Simulation summary

formula & space group & theory & result \\
\hline
Sn2V3S6 & R-3 & DFT (r2SCAN) & D_calc 4.36 g/cm³; decomposition energy (negative if stable) 181 meV/atom; cohesive energy 4.30 eV per atom \\
Fe2Ge3LiRh4Ti2 & P-3m1 & DFT (PBEsol) & D_calc 9.18 g/cm³; decomposition energy (negative if stable) 28 meV/atom; total density of states (TDOS) at E_F 0.46 per eV per atom \\
NbRe2Rh5 & Pmmn & DFT (r2SCAN) & net spin moment 0.00 μB/atom \\
GeP2Sr5 & P21/c & DFT (r2SCAN) & E_form -1.03 eV per atom \\